* NbTaC2 (P4/mmm): optB86b-vdW average DOS within approximately ±0.2 eV of the Fermi level 0.348 states/eV per atom, mean Fermi speed 8.401 10⁵ m/s, arithmetic mean of the Voigt and Reuss shear moduli 227.2 GPa, aggregate Young's modulus Y (VRH) 551.5 GPa, elastic stiffness c11 606.1 GPa, elastic stiffness c12 241.1 GPa
* Sn2GeSiO8 (P-4m2): rigid-ion Morse (force field) (remark: without LO-TO splitting) highest phonon wavenumber at q = 0 (without LO–TO splitting) 1023 cm^-1
* C₄GeSi₃Sn₂ (R3m, #160), -0.5% (0001) biaxial strain: PBEsol a-axis length 3.400 Å, cell length c 42.78 Å, density ρ 5.146 g/cm³, mean nearest-neighbour distance 1.992 Å, shortest Ge–neighbor distance in the first coordination shell 2.256 Å, longest Ge bond length in the first coordination shell 2.256 Å
* AlAs₂Ga (Cm, #8), -1% (001) biaxial strain: LDA direction-averaged hole mass mh (harmonic mean) 0.179 m0
* cubic Sc2O3 (Ia-3): r²SCAN (remark: doubtful) direction-averaged hole mass mh (harmonic mean) 1.729 m0
* Na5V2O6 (P-31m): PBE+U formation energy from the elements -1.8 eV per atom
* Co₂IrRh (R-3m, #166): revTPSS average DOS within approximately ±0.2 eV of the Fermi level 1.368 states/eV per atom, mean Fermi speed 3.584 10⁵ m/s, spin polarization near EF -18.84 %, largest atomic spin magnetic moment 1.709 Bohr magnetons
* LaVZn2 (P4/mmm): PET-OMat-S (machine-learned potential) (remark: not the ground state) formation energy from the elements 0.0 eV per atom
* La2ScAlO6 (P4/mmm): r²SCAN direction-averaged hole mass mh (harmonic mean) 0.760 m0
* O₅SnW (Pm, #6): PBE direction-averaged hole mass mh (harmonic mean) 2.181 m0
* AsClCuGa, ultrathin sheet, at the lattice parameters of CuScAsCl: LDA (VWN) average DOS within approximately ±0.2 eV of the Fermi level 0.679 states/eV per atom
* HfO₈Si₃ (C2, #5): MACE-MPA-0+D3(BJ) (machine-learned potential) formation energy from the elements -3.1 eV per atom
* double perovskite Ba₂BiO₆Y (Fm-3m, #225): WC calculated band gap 1.9 eV
* MoTi (Cmmm, #65), +1% [010] uniaxial strain, lateral dimensions fixed: SevenNet-l3i5 (machine-learned potential) strain energy Es 1.202 meV per atom, tension-positive uniaxial stress 2.374 GPa
* S₂SeZn₃ (C222, #21): MACE-MPA-0+D3(BJ) (machine-learned potential) atomic volume 19 Å3/atom
* GeO₈Si₂Sn (Cmmm, #65): SCAN (remark: doubtful: it includes the strain energy of another functional's geometry) formation energy from the elements -2.3 eV per atom